[rev-vdW-DF2] O-transfer step from adsorbed CCO to the Co(0001) surface, CCO* → C2* + O* (remark: this method missed its lab check): transition-state energy relative to the adsorbed reactant = 1.89 eV
[rev-vdW-DF2] reaction SiHCl* → SiH* + Cl* on Si-terminated ZrSi2(021) (axes c < a < b) (remark: this method missed its lab check): transition-state energy relative to the adsorbed reactant = 0.34 eV
[optB88-vdW//rev-vdW-DF2] the reaction CH2CC(O)CHCCC* → CHCC(O)CHCCC* + H* on Ir(211) (remark: the same calculation in rev-vdW-DF2 missed its lab check): transition-state energy relative to the adsorbed reactant = 0.95 eV
[optB88-vdW//rev-vdW-DF2] dissociation of cyclo[C(CH2CH3)(SiCl)CHCHCHCH]* into cyclo[C(CH2CH3)(Si)CHCHCHCH]* and Cl* on the Si-terminated IrSi(011) surface (axes b < a < c) (remark: the same calculation in rev-vdW-DF2 missed its lab check; the saddle has no imaginary mode on a rigid slab): transition-state energy relative to the adsorbed reactant = 0.20 eV